Compound, Symmetry, Case, Theory, Result
Hf2Ni2InSb (hafnium nickel indium antimonide), Pm, Sb-121 Moessbauer spectrometry, r²SCAN, site-averaged isomer shift δ_IS (rel. to InSb) 2.82 mm/s
Sc2Zr2Ir3 intermetallic, R-3m, -, r²SCAN, scandium electric field gradient (V_zz) -3.92 ×10²¹ V/m²; asymmetry parameter of the electric field gradient at Sc 0.00; magnitude of C_Q(Sc) 20.8 MHz; highest Sc NQR frequency 4.46 MHz; zirconium electric field gradient (V_zz) 7.02 ×10²¹ V/m²; asymmetry parameter of the electric field gradient at Zr 0.00
La2Pt4Zn3In, P-4m2, -, r²SCAN, theoretical band gap 0.00 eV
Rb4PdSbCl12, P4/mmm, -, r2SCAN+rVV10, number of electrons in occupied 4p states per Rb atom 6.0; occupied Rb 4p band center relative to the Fermi level -10.15 eV; number of electrons in occupied 4d states per Pd atom 8.3; occupied Pd 4d band center relative to the Fermi level -4.72 eV; number of electrons in occupied 5s states per Sb atom 1.6; occupied Sb 5s band center relative to the Fermi level -9.70 eV
Ba2Mn2AlF11 (barium manganese aluminum fluoride), P3_2, -, HSE06, theoretical minimum direct energy gap 5.38 eV
KSr(BH4)3, Pna2_1, -, HSE06, theoretical band gap 7.42 eV
Pd8Au2P (palladium gold phosphide), Immm, -, r²SCAN, width of the photon-energy range with hyperbolic dispersion 0.00 eV; average interband dielectric loss factor ε″ over the 800–2500 nm band 46
Tl2GeAs2Te6, P-3, -, r2SCAN+rVV10, number of electrons in occupied 6s states per Tl atom 1.9; occupied Tl 6s band center relative to the Fermi level -5.01 eV; number of electrons in occupied 6p states per Tl atom 1.2; occupied Tl 6p band center relative to the Fermi level -3.94 eV; number of electrons in occupied 4s states per Ge atom 1.5; occupied Ge 4s band center relative to the Fermi level -8.97 eV
LaIn3, P63/mmc, -, r²SCAN, absorption cross section per unit volume of a small sphere in water from 400 to 700 nm 17 μm²/μm³; absorption cross section per unit volume of a small sphere in water from 700 to 1350 nm 2.8 μm²/μm³
Ca2Ga3Si (calcium gallium silicide), Cm, -, r²SCAN, ω_p 3.71 eV; √⟨v_F²⟩ 5.65 ×10⁵ m/s; ρλ 21.3 ×10⁻¹⁶ Ω m²; smallest intraband plasma frequency 3.21 eV; max. plasma freq. 4.19 eV; product of resistivity and electron mean free path along the most favourable axis 18.3 ×10⁻¹⁶ Ω m²
La4GaPS2, P2/m, -, r2SCAN+rVV10, (ρλ)_max (worst transport axis) 51.2 ×10⁻¹⁶ Ω m²
Pb3Po2Br2, C2/m, -, r2SCAN+rVV10, Bader partial charge averaged over Pb sites 0.81 e; Bader partial charge averaged over Po sites -0.57 e; Bader partial charge averaged over Br sites -0.64 e
WMoNi6, Pmm2, -, r²SCAN, absorption cross section per unit volume of a small sphere in water from 400 to 700 nm 6.9 μm²/μm³; absorption cross section per unit volume of a small sphere in water from 700 to 1350 nm 2.6 μm²/μm³
La3YSn12 intermetallic, P4/mmm, -, r²SCAN, E_f -0.52 eV atom⁻¹
C4H7N8NaO3, P-1, -, r2SCAN with spin–orbit coupling, valence-band spin splitting Δ_v 0.00 meV; VB spin-splitting coefficient α 0.00 eV Å; spin-orbit-induced spin splitting in the conduction band 0.00 meV; conduction-band spin-splitting coefficient α 0.00 eV Å
Ti2IrPd intermetallic, Fm-3m, -, r²SCAN, imaginary part of the interband dielectric function at 3 eV 13; imaginary part of the interband dielectric function at 5 eV 14
Cs2InPu3O12, R-3m, -, r²SCAN, magnetic moment 0.28 μB per atom
LaAu3In7 intermetallic, R-3c, -, r²SCAN, Au–In nearest-neighbor distance 2.79 angstrom; La–In nearest-neighbor distance 3.56 angstrom
Y5Sn3Se (yttrium tin selenide), P6_3/mcm, -, r²SCAN, bulk modulus under hydrostatic loading 68.7 GPa
NaSr2NpO6 (sodium strontium neptunium oxide), P2_1/c, -, r²SCAN, energy above the convex hull 0.0 meV/atom; cohesive energy of the solid 5.52 eV atom⁻¹; calculated density 5.93 g/cm^3; spin-orbit-corrected formation energy per atom -2.956 eV atom⁻¹
KNaZnTe2 (potassium sodium zinc telluride), C2/c, -, r2SCAN+rVV10, energy above the convex hull 50 meV/atom; cohesive energy of the solid 2.65 eV atom⁻¹; calculated density 3.81 g/cm^3; spin-orbit-corrected formation energy per atom -0.897 eV atom⁻¹
Sr2Pt(OH)8, P2_1/c, -, r²SCAN, electron effective mass m* 2.70 m0
Na3ScSb2Te6, C2/m, -, HSE06, theoretical minimum direct energy gap 1.79 eV; theoretical SOC-corrected band gap 1.47 eV; theoretical minimum direct band gap with spin-orbit coupling 1.66 eV
LaMgZn2Si2, P-3m1, -, r²SCAN, real part ε_1 of the complex permittivity for 633 nm light 3.3; ε″(633 nm) 23
WMo14Al intermetallic, P4/mmm, -, r²SCAN, real part ε_1 of the complex permittivity for 633 nm light -4.3; ε″(633 nm) 31
Na2Cu2(P2O7)F2, C2/c, -, r2SCAN shifted to the HSE06 gap, photon energy at which the direct absorption coefficient reaches 1 μm⁻¹ 4.47 eV; theoretical excess of the optical onset over the energy gap 0.00 eV; photon energy at which the direct absorption coefficient reaches 10 μm⁻¹ 4.54 eV; α_dir(589 nm) 0.00 per μm; photovoltaic efficiency limit of a 0.5 μm film from direct optical transitions 0.0 %
K2YbCuCl6, Fm-3m, -, r2SCAN+rVV10, magnetic moment at the Yb site 0.61 μ_B; magnetic moment at the Cu site 0.28 μ_B
CrFeRu2 intermetallic, P4/mmm, Ru-99 Moessbauer spectrometry, r²SCAN, ruthenium isomer shift referenced to metallic ruthenium 0.06 mm/s; Ru quadrupole interaction eQV_zz -0.14 mm/s; ruthenium electric field gradient (V_zz) -1.78 ×10²¹ V/m²; asymmetry parameter of the electric field gradient at Ru 0.48
Ba2PdAl3 intermetallic, P6_3/mmc, -, r²SCAN, wavelength at the reflectance minimum 600 nm; reflectance at the dip 47 %
Ba3MgGe2O8, P-3m1, -, r²SCAN, energy above the convex hull 8 meV/atom; cohesive energy of the solid 5.41 eV atom⁻¹; calculated density 5.61 g/cm^3
Sr2NiCu3Sb4 (strontium nickel copper antimonide), P-4m2, -, r²SCAN, Bader partial charge averaged over Sr sites 1.41 e; Bader partial charge averaged over Ni sites -0.25 e; Bader partial charge averaged over Cu sites -0.17 e; Bader partial charge averaged over Sb sites -0.51 e
Rb2VI2Cl4, I4/mmm, -, HSE06, theoretical minimum direct energy gap 1.45 eV